Crystal; Symmetry; Functional; Result
RuPt2AgAl2; P-4m2; PBEsol+DMFT; "maximum long-time d-shell magnetic moment in the paramagnetic phase 0.562 μB; largest unscreened (instantaneous) d-shell local moment 1.699 μB; quasiparticle mass enhancement 1.380"
Sr4IrRu; P4/mmm; PBEsol+DMFT; "maximum long-time d-shell magnetic moment in the paramagnetic phase 0.256 μB; largest unscreened (instantaneous) d-shell local moment 1.236 μB; quasiparticle mass enhancement 1.157"
LiFe2IO6; R3; PBEsol+DMFT; "maximum long-time d-shell magnetic moment in the paramagnetic phase 4.703 μB; largest unscreened (instantaneous) d-shell local moment 4.730 μB"
LaTi2Ir3; P4/mmm; PBEsol+DMFT; "maximum long-time d-shell magnetic moment in the paramagnetic phase 0.000 μB; largest unscreened (instantaneous) d-shell local moment 1.539 μB; quasiparticle mass enhancement 1.035"
A15 Ti3Hg; Pm-3n; PBEsol+DMFT; "maximum long-time d-shell magnetic moment in the paramagnetic phase 0.174 μB; largest unscreened (instantaneous) d-shell local moment 1.697 μB; quasiparticle mass enhancement 1.242"
MoTa2W3; P4/mmm; PBEsol+DMFT; "maximum long-time d-shell magnetic moment in the paramagnetic phase 0.082 μB; largest unscreened (instantaneous) d-shell local moment 1.717 μB; quasiparticle mass enhancement 1.010"
GaVO4; Cmcm; PBEsol+DMFT; "maximum long-time d-shell magnetic moment in the paramagnetic phase 0.057 μB; largest unscreened (instantaneous) d-shell local moment 1.474 μB"
Cs2VI3F; Immm; PBEsol+DMFT; "maximum long-time d-shell magnetic moment in the paramagnetic phase 2.994 μB; largest unscreened (instantaneous) d-shell local moment 3.041 μB"
Ca2MnO2Cl2; I4/mmm; PBEsol+DMFT; "maximum long-time d-shell magnetic moment in the paramagnetic phase 4.750 μB; largest unscreened (instantaneous) d-shell local moment 4.776 μB"
TiSiC2; R3m; PBEsol+DMFT; "maximum long-time d-shell magnetic moment in the paramagnetic phase 0.036 μB; largest unscreened (instantaneous) d-shell local moment 1.463 μB"
Fe6ZnSi; P4/mmm; PBEsol+DMFT; "maximum long-time d-shell magnetic moment in the paramagnetic phase 2.317 μB; largest unscreened (instantaneous) d-shell local moment 2.599 μB"
MgTi2Ir3; P4/mmm; PBEsol+DMFT; "maximum long-time d-shell magnetic moment in the paramagnetic phase 0.108 μB; largest unscreened (instantaneous) d-shell local moment 1.551 μB; quasiparticle mass enhancement 1.077"